Simulation summary

L12 TiIr<sub>3</sub> (Pm-3m), vanadium dopant on an Ir site, 1 out of 24
functional: SevenNet-l3i5 (machine-learned potential)
substitution energy E<sub>sub</sub>: 0.44 eV

BeCu<sub>2</sub>SiTe<sub>4</sub> (I-42m), Se<sub>Te</sub> center, 1 out of 16
functional: MACE-MPA-0 (machine-learned potential)
substitution energy E<sub>sub</sub>: -0.34 eV

Zr<sub>3</sub>Pd<sub>2</sub>Al (P4/mmm), Hf<sub>Zr</sub> center (next to 4 Al, 4 Pd and 4 Zr), 1 out of 12
functional: MACE-MPA-0 (machine-learned potential)
substitution energy E<sub>sub</sub>: 0.10 eV

Ni2AuSn4 (R-3m), In substituting for Au, 1 in 4
functional: PET-MAD-S 1.6 (machine-learned potential)
substitution energy E<sub>sub</sub>: 0.37 eV

L12 CoPt<sub>3</sub>, Ni<sub>Pt</sub> center, 1 out of 24
functional: r²SCAN+rVV10
remark: doubtful: it includes the strain energy of another functional's geometry
substitution energy E<sub>sub</sub>: 0.10 eV

Ge<sub>7</sub>S<sub>2</sub>SeTe<sub>4</sub> (Cm), Bi<sub>Te</sub> center (site 4 of 4), 1 out of 12
functional: DFT-PBEsol
remark: doubtful: the cells may differ in a second way, such as a distortion that only some of them made, so their differences needn't come from the stated change
substitution energy E<sub>sub</sub>: 1.17 eV

CmSe<sub>2</sub> (P4/nmm), Br<sub>Se</sub> center (8-fold site), 1 out of 16
functional: DFT-r2SCAN
substitution energy E<sub>sub</sub>: -0.34 eV

Y<sub>5</sub>Ge<sub>3</sub> (P6<sub>3</sub>/mcm), Sn<sub>Ge</sub> center, 1 out of 12
functional: SevenNet-l3i5 (machine-learned potential)
substitution energy E<sub>sub</sub>: 0.28 eV

PtS (platinous sulfide) (P4<sub>2</sub>/m), Cu<sub>Pt</sub> center (site 2 of 3), 1 out of 16
functional: optB88-vdW
remark: doubtful: it includes the strain energy of another functional's geometry
substitution energy E<sub>sub</sub>: 0.36 eV

MgY<sub>2</sub>Rh (P4/mmm), Cu<sub>Mg</sub> center, 1 out of 8
functional: DFT-HSE06
substitution energy E<sub>sub</sub>: 0.20 eV

Zr<sub>5</sub>Te<sub>4</sub> (I4/m), Ti<sub>Zr</sub> center (7-fold site), 1 out of 15
functional: PET-MAD-S 1.6 (machine-learned potential)
substitution energy E<sub>sub</sub>: 0.50 eV

TaMo2CrN2 (P4mm), Pb substituting for Ta, 1 in 4
functional: DFT-PBEsol
substitution energy E<sub>sub</sub>: 6.87 eV

Sc<sub>2</sub>GaAl<sub>3</sub>N<sub>6</sub> (P4mm), Ti<sub>Sc</sub> center (site 1 of 2), 1 out of 8
functional: PET-OMat-S (machine-learned potential)
substitution energy E<sub>sub</sub>: 0.23 eV

MgPt<sub>2</sub>Ga (P4/mmm), Ag<sub>Pt</sub> center, 1 out of 16
functional: DFT-HSE06
substitution energy E<sub>sub</sub>: 1.94 eV

ScRhCu<sub>4</sub> (F-43m), Lu<sub>Sc</sub> center, 1 out of 4
functional: r²SCAN+SOC
substitution energy E<sub>sub</sub>: -0.04 eV

Mg<sub>2</sub>Hf<sub>2</sub>Pt<sub>3</sub> (R3m), Pb<sub>Mg</sub> center (13-fold site), 1 out of 8
functional: DFT-HSE06
remark: doubtful: it includes the strain energy of another functional's geometry
substitution energy E<sub>sub</sub>: 1.56 eV

ZrPt5Sb (P4/mmm), Sc substituting for Zr, 1 in 4
functional: DFT-HSE06
substitution energy E<sub>sub</sub>: -0.46 eV

NbMo3S4Se4 (Pmm2), Te substituting for Se (next to 3 Mo), 1 in 8
functional: DFT-r2SCAN
remark: doubtful: it includes the strain energy of another functional's geometry
substitution energy E<sub>sub</sub>: 0.67 eV

A15 Ti<sub>3</sub>Ir, Zn<sub>Ir</sub> center, 1 out of 8
functional: DFT-HSE06
substitution energy E<sub>sub</sub>: 1.97 eV

A15 Cr<sub>3</sub>Ge, Pb<sub>Cr</sub> center, 1 out of 24
functional: DFT-HSE06
remark: doubtful: it includes the strain energy of another functional's geometry
substitution energy E<sub>sub</sub>: 4.45 eV

In<sub>6</sub>GaN<sub>7</sub> (R-3), Ti<sub>In</sub> center, 1 out of 12
functional: DFT-PBEsol
substitution energy E<sub>sub</sub>: -2.77 eV

SrSnO<sub>3</sub> (strontium tin oxide) (Imma), Re<sub>Sr</sub> center, 1 out of 8
functional: DFT-PBEsol
substitution energy E<sub>sub</sub>: 9.18 eV

RuPtAl4 (R-3m), Si substituting for Al (4-fold site), 1 in 16
functional: DFT-r2SCAN
substitution energy E<sub>sub</sub>: 0.21 eV

CV<sub>2</sub> (P-3m1), Au<sub>V</sub> center, 1 out of 18
functional: DFT-HSE06
remark: doubtful: it includes the strain energy of another functional's geometry
substitution energy E<sub>sub</sub>: 3.33 eV